With r2SCAN, we obtain for a Zn atom (bonded to 4 O; 2.17 Å from the defect) at an O vacancy holding one H (charge +1; as H on metal; the missing O was bonded to 4 Zn; nearest metals Zn at 1.9 Å, Zn at 2.0 Å, Zn at 2.2 Å, Zn at 2.3 Å and Zn at 2.7 Å) in amorphous ternary oxide containing indium and zinc in a mole ratio of 1 to 5 (remark: not checked against measurements; a learned potential made the glass; without the cell's charged background, about 0.2 eV higher per unit of positive charge; with the core hole its sign may differ) an initial-state ΔBE(Zn 1s) vs. the Zn mean in the defect-free film of 0.06 eV and a Zn 1s binding energy shift without final-state effects, relative to the same atom in the absence of the defect of -0.06 eV.